{"compound": "non-crystalline Si3N4 with 4.3 surface NH2 and 4.3 surface NH per square nanometer", "system": "(1-ethyl-1,4-cyclohexadiene)(ethylbenzene)ruthenium adsorbed on a full inhibitor layer of butanal (bound by butanal → C4H8O*; 0.9 per nm²), 1.16 nm² supercell", "method": "HSE06-D3(BJ)//r2SCAN+rVV10", "remark": "not checked against measurements; one patch of a glass that a learned potential made; the slab has a lower form", "molecular ΔE_ads (negative for binding) [eV]": -1.18}
{"compound": "clean (110) surface of tungsten", "system": "(cyclopentadienyl)tris(dimethylamido)hafnium adsorbed on a full inhibitor layer of methanethiol (bound by MeSH → CH3S* + ½ H2; 8.1 per nm²), less one molecule per cell,, 1.48 nm² supercell", "method": "rev-vdW-DF2//r2SCAN+rVV10", "remark": "not checked against measurements; its electronic state is in doubt; the reference layer relaxed to a lower form", "molecular ΔE_ads (negative for binding) [eV]": -0.61}
{"compound": "a-TiO2 with a surface OH coverage of 4.1 per nm²", "system": "MoCl5 adsorbed on a full inhibitor layer of acetic acid (bound by AcOH + OH* → C2H3O2* + H2O; 4.1 per nm²), less one molecule per cell,, 1.46 nm² supercell", "method": "HSE06-D3(BJ)//r2SCAN+rVV10", "remark": "not checked against measurements; one patch of a glass that a learned potential made", "molecular ΔE_ads (negative for binding) [eV]": -1.38}
{"compound": "Cu2O(100) with 5.6 bridging OH per nm² (a model of copper's native oxide)", "system": "bis(ethylcyclopentadienyl)ruthenium adsorbed on a full inhibitor layer of ethanol (bound by EtOH + OH* → C2H5O* + H2O; 5.6 per nm²), less one molecule per cell,, 1.43 nm² cell", "method": "r2SCAN+rVV10", "remark": "not checked against measurements", "molecular ΔE_ads (negative for binding) [eV]": -0.77}
{"compound": "AlN(0001), with NH2 on three in four of the top Al atoms and NH3 on the rest", "system": "trimethoxy(propyl)silane adsorbed, 1.00 nm² cell", "method": "optB88-vdW//r2SCAN+rVV10", "remark": "not checked against measurements; the polar slab has an unscreened field", "molecular ΔE_ads (negative for binding) [eV]": -0.99}
{"compound": "TiN(100) (clean surface)", "system": "tricarbonyl(trimethylenemethane)ruthenium adsorbed on a full inhibitor layer of pyrrole (bound by pyrrole → C4H4N* + ½ H2; 3.9 per nm²), 1.78 nm² supercell", "method": "optB88-vdW//r2SCAN+rVV10", "remark": "not checked against measurements", "molecular ΔE_ads (negative for binding) [eV]": -1.10}
{"compound": "clean (111) surface of copper", "system": "(cyclopentadienyl)tris(dimethylamido)hafnium adsorbed on a full inhibitor layer of 2,2,6,6-tetramethyl-3,5-heptanedione (enol) (bound by Hthd → C11H19O2* + ½ H2; 1.3 per nm²), 1.48 nm² supercell", "method": "optB88-vdW//r2SCAN+rVV10", "remark": "not checked against measurements; the inhibitors move aside, over an unknown barrier", "molecular ΔE_ads (negative for binding) [eV]": -1.24}
{"compound": "methylated amorphous SiO2 (a model of SiOCH), with 2.8 Si-CH3 and 1.4 OH per nm², carrying the product of O-H* + Ru(EtCp)2 → O-Ru(EtCp)* + EtCpH", "system": "H2 adsorbed, 1.45 nm² supercell", "method": "HSE06-D3(BJ)//r2SCAN+rVV10", "remark": "not checked against measurements; one patch of a glass that a learned potential made; the precursor's own reaction is doubtful; the slab may have a lower form", "molecular ΔE_ads (negative for binding) [eV]": -0.53}
{"compound": "amorphous HfO2 with 6.7 OH per nm²", "system": "HfCl4 adsorbed on a full inhibitor layer of acetylacetone (enol) (bound by Hacac + OH* → C5H7O2* + H2O; 3.3 per nm²), 1.19 nm² cell", "method": "rev-vdW-DF2//r2SCAN+rVV10", "remark": "not checked against measurements; one patch of a glass that a learned potential made; the adsorbed precursor has a lower state, perhaps behind a barrier", "molecular ΔE_ads (negative for binding) [eV]": -0.47}
{"compound": "clean (0001) surface of ruthenium", "system": "HfI4 adsorbed on a full inhibitor layer of acetylacetone (enol) (bound by Hacac → C5H7O2* + ½ H2; 2.5 per nm²), 1.57 nm² supercell", "method": "rev-vdW-DF2//r2SCAN+rVV10", "remark": "not checked against measurements", "molecular ΔE_ads (negative for binding) [eV]": -0.66}
{"compound": "hydroxylated m-ZrO2(-111) with 4.5 bridging OH/nm²", "system": "MoO2Cl2 adsorbed on a full inhibitor layer of acetylacetone (enol) (bound by Hacac + OH* → C5H7O2* + H2O; 3.0 per nm²), less one molecule per cell,, 1.33 nm² supercell", "method": "r2SCAN+rVV10", "remark": "not checked against measurements; the reference layer relaxed to a lower form", "molecular ΔE_ads (negative for binding) [eV]": -1.39}
{"compound": "amorphous Al2O3 with 7.2 OH per nm²", "system": "bis(cyclopentadienyl)dihydridomolybdenum adsorbed on a full inhibitor layer of acetylacetone (enol) (bound by Hacac + OH* → C5H7O2* + H2O; 3.6 per nm²), less one molecule per cell,, 1.11 nm² cell", "method": "HSE06-D3(BJ)//r2SCAN+rVV10", "remark": "not checked against measurements; one patch of a glass that a learned potential made; the slab has a lower form", "molecular ΔE_ads (negative for binding) [eV]": -0.70}
{"compound": "native oxide of tungsten, modeled as amorphous WO3 with 4.1 OH per nm²", "system": "tetrakis(dimethylamido)hafnium adsorbed on a full inhibitor layer of (dimethylamino)trimethylsilane (bound by SiMe3(NMe2) + H* → SiC3H9* + C2H7N; 2.7 per nm²), less one molecule per cell,, 1.46 nm² supercell", "method": "rev-vdW-DF2//r2SCAN+rVV10", "remark": "not checked against measurements; one patch of a glass that a learned potential made", "molecular ΔE_ads (negative for binding) [eV]": -0.65}
{"compound": "clean (110) surface of molybdenum", "system": "Mo(CO)6 adsorbed on a full inhibitor layer of hexanethiol (bound by HexSH → C6H13* + S* + ½ H2; 2.6 per nm²), less one molecule per cell,, 1.54 nm² supercell", "method": "optB88-vdW//r2SCAN+rVV10", "remark": "not checked against measurements; the adsorbed molecule has taken so much charge that it has all but reacted", "molecular ΔE_ads (negative for binding) [eV]": -4.29}
{"compound": "unpassivated, adsorbate-free p(2x2) Si(100) with asymmetric surface dimers", "system": "GeH4 adsorbed, 1.18 nm² supercell", "method": "r2SCAN+rVV10", "molecular ΔE_ads (negative for binding) [eV]": -0.48}
{"compound": "a-MoO3 surface (4.1 OH nm⁻²) representing the native oxide of molybdenum", "system": "bis(cyclopentadienyl)dimethylhafnium adsorbed, 1.46 nm² supercell", "method": "r2SCAN+rVV10", "remark": "not checked against measurements; one patch of a glass that a learned potential made", "molecular ΔE_ads (negative for binding) [eV]": -0.91}